Within r2SCAN+rVV10, ZrTa2SnSe8 [P2/m] (+2% uniaxial strain along [010], other dimensions held) (remark: doubtful: the cells may differ in a second way, such as a distortion that only some of them made, so their differences needn't come from the stated change) is found to have a strain energy of 2.617 meV/atom and a uniaxial stress σ (positive in tension) of 1.442 GPa.
Ti2Au2AlTl [P-4m2] was studied in HSEsol+SOC, where its volume equals 19.2 A^3/atom.